Simulation summary

low-density non-crystalline InGaZnO<sub>4</sub> (mass density 4.75 g/cm³), O atom (bonded to 1 In and 3 Ga; to 1 In and 2 Ga without the defect; 2.81 Å from the defect) at an O vacancy holding one H (charge -1; as H on metal; the missing O was bonded to 2 In, 1 Ga and 1 Zn; nearest metals Zn at 2.1 Å, Ga at 2.2 Å, In at 2.6 Å, Ga at 3.2 Å and In at 3.2 Å)
functional: LAK on r²SCAN geometries
remark: such values missed their lab check; a learned potential made the glass; it may ionize in a larger cell; metals trap two of the electrons, and in HSE06 such forms are almost never as stable as charge +1; includes a lasting rearrangement of the glass
C_Q(¹⁷O): 2.52 MHz